HSE06 on r2SCAN geometries run on amorphous ternary oxide containing indium and zinc in a mole ratio of 5 to 1, In atom (bonded to 5 O at 2.08 to 2.22 Å), defect-free, quenched sample 4 (remark: such values missed their lab check, which had only other elements; a learned potential made the glass) finished: quadrupole coupling constant C_Q of ¹¹⁵In = 241 MHz
r2SCAN run on amorphous InGaZnO_x (In/Ga/Zn molar ratio 2/3/1), O atom (bonded to 3 Ga; 2.48 Å from the defect) at an O vacancy holding one H (charge -1; as H on metal; the missing O was bonded to 2 In and 2 Ga; nearest metals In at 1.6 Å, In at 2.1 Å, Ga at 2.2 Å, Ga at 2.3 Å and Zn at 3.4 Å) (remark: not checked against measurements; a learned potential made the glass; metals trap two of the electrons, and in HSE06 such forms are almost never as stable as charge +1; without the cell's charged background, about 0.2 eV higher per unit of positive charge; with the core hole its sign may differ) finished: initial-state chemical shift of the O 1s binding energy from its mean in the defect-free film = -0.84 eV, O 1s binding energy shift without final-state effects, relative to the same atom in the absence of the defect = 0.07 eV
PBEsol on r2SCAN geometries run on HfO2(-111) (monoclinic, fluorinated, 18.3 F/nm²), recoil ejection of F from the surface, kick along the outward normal to the F atom, which has 1 F-Hf bond to the surface and is outermost, 1.31 nm² cell at 0 K (remark: not checked against measurements) finished: energy to remove a neutral F atom to infinity without relaxation = 7.45 eV
ωB97X-D3(BJ) run on protonolysis reaction ZrCl3F(g) + HF(g) → ZrCl2F2(g) + HCl(g) finished: bond length r(Zr–Cl) (reactant 1, reacting bond) = 2.32 Å, MBO(Zr–Cl) for the reacting bond in the first reactant = 1.09, Hirshfeld atomic charge on zirconium in reactant 1 = 0.74 e, H–F interatomic distance for the bond undergoing reaction in the second reactant = 0.93 Å, MBO(H–F) for the reacting bond in the second reactant = 0.97
r2SCAN run on near-interfacial In_Si defect with H incorporated in Si3N4-on-Si(001), 3.9 Å into the Si from interface 1 (remark: one site in one model; not checked against measurements) finished: passivation energy E_pass vs. molecular H2 (EF = Ev + Eg/2 of Si, exothermic if negative) = -0.42 eV
HSE06 run on O-vacancy–2H complex near the interface of a HfO2/SiO2 bilayer on Si0.75Ge0.25(001) strained to Si, 1.3 Å into the amorphous SiO2 from interface 1, the upper (001) face of Si0.75Ge0.25 against SiO2 (remark: one site in one model; the passivant doesn't stay bonded at the defect; its depth differs with its charge; this method missed its lab check) finished: isotropic HFCC (29Si) of the atom with the largest spin population, charge state +1 = -459.8 MHz
LAK on r2SCAN geometries run on BAs (F-43m) at 6.25% Be occupancy of the B site (2.3×10²¹ Be atoms per cm³), periodic array of neutral dopants, at the undoped r2SCAN lattice, no spin-orbit coupling (remark: not checked against measurements) finished: Fermi level depth below the valence band maximum (undoped host, rigid-band approximation, same hole concentration) = 0.590 eV, DOS(EF) of the pristine host under equivalent rigid-band hole doping = 6.5e+21 per eV per cm³
LAK on r2SCAN geometries run on amorphous ternary oxide containing indium and gallium in a mole ratio of 1 to 2, O atom (bonded to 1 In and 2 Ga; 3.87 Å from the defect) at interstitial H (charge -1; as a hydroxyl; nearest metals Ga at 2.5 Å, Ga at 2.6 Å, In at 2.8 Å, In at 3.0 Å and In at 3.1 Å) (remark: such values missed their lab check; a learned potential made the glass; metals trap two of the electrons, and in HSE06 such forms are almost never as stable as charge +1; includes a lasting rearrangement of the glass) finished: ¹⁷O quadrupolar coupling constant C_Q = 5.88 MHz
RPBE//r2SCAN+rVV10 run on Si0.5Ge0.5(100)(2×1) with two H per dimer (one on each atom), etch step (*Si)SiH3 + *Ge-H → *Si-*Ge + SiH4(g) (SiH4 leaving, with a neighbour's H; once the site has reacted with 2 H2), at the Si that starts bonded to H at 1.48, H at 1.49, H at 1.49 and Si at 2.35 Å, whose 2.35 Å bond breaks, 1.22 nm² cell (remark: not checked against measurements; one random arrangement of the alloy; the atom is taken from another neighbour than the equation's) finished: reaction energy (to the separated products, at the best site found) = 0.50 eV
r2SCAN run on Ti2CN (I41/amd, #141), migration of the Mn(Ti)–V(Ti) pair, an ordered alloy (remark: not checked against measurements; activation energies built on it missed their lab check) finished: migration energy for three-dimensional diffusion = 4.11 eV, E_saddle,max (solute hops) − E_min (solute–vacancy pair) = 2.74 eV
rev-vdW-DF2 run on subsurface interstitial O under the Ru(10-10) surface, the most weakly bound atom of an adsorbed layer of 10.1 O atoms/nm² (7 per cell), with the others left on the surface, most stable site 2.15 to 4.3 Å deep (remark: this method missed its lab check on pure metals; metastable, as a structure with another adatom moved lies lower) finished: E_rel with respect to O_ads = 3.09 eV
HSE06 on r2SCAN+rVV10 geometries run on a 5-layer stack of InSe in AbbA BccB CaaC BccB AbbA stacking, sites lettered from the bottom, anions in capitals (remark: not checked against measurements) finished: computed band-gap energy = 1.4 eV
HSE06-D3(BJ)//r2SCAN+rVV10 run on Ge(100)-(2×1), with one SH and one H on each dimer, and every SH on the same side of the row, reaction S-H* + WF6 → S-WF5* + HF (first ligand exchange), 1.28 nm² cell (remark: r2SCAN+rVV10 missed its lab check on barriers) finished: activation barrier from the adsorbed state = 1.03 eV, relative energy of the transition state (zero = separated reactants) = 0.63 eV, reverse barrier height with respect to the products in their adsorbed state = 0.54 eV, overall reaction barrier, maximum energy rise from any state to a subsequent state, including product desorption = 1.03 eV
LAK with a full core hole on r2SCAN geometries run on low-density amorphous InGaZnO4 (5.24 g/cm³), O atom (neighbours Ga at 1.86 Å (which has 4 O), Ga at 2.02 Å (5 O), In at 2.24 Å (6 O), In at 2.37 Å (5 O); 3.37 Å from the defect) at an O vacancy (charge 0; the missing O was bonded to 2 Ga and 1 Zn; nearest metals Zn at 1.5 Å, Ga at 1.5 Å, Ga at 2.6 Å, In at 3.3 Å and In at 3.8 Å), 1 eV broadening, energy scale calibrated to ZnO's measured peak (remark: such values missed their lab check; a learned potential made the glass; includes a lasting rearrangement of the glass) finished: O K-edge XANES onset energy at σ = 0.25 Mb = 532.10 eV, center of gravity of the O K-edge absorption from 528 to 548 eV = 538.70 eV, O K-edge XANES peak energy (peak 1 of 3) = 533.6 eV, photon energy of O K-edge absorption peak 2 of 3 = 536.9 eV, O K-edge XANES peak position (peak 3 of 3) = 541.1 eV
r2SCAN run on V_O near the m-ZrO2(001)/a-SiO2 interface, 0.6 Å into the amorphous SiO2 from interface 2, at a site bonded to 1 Si + 1 Zr (remark: one site in one model; the same calculation in HSE06 missed its lab check) finished: effective correlation energy U_eff at charge state 0 = 1.60 eV
r2SCAN on HSE06 geometries run on m-ZrO2, Ge(Zr)-N(O), charge 0, spin 1/2, on the O site with 3 Zr at a mean 2.09 Å, about C1 symmetry, nucleus: O with 1 Ge at 1.86 Å and 2 Zr at 2.07 to 2.18 Å, 2.73 Å from the atom with the most spin (remark: this charge is never the stable one) finished: nuclear quadrupole coupling constant of ¹⁷O = -3.79 MHz, spin density integrated over the atom's Voronoi cell = 0.018 electrons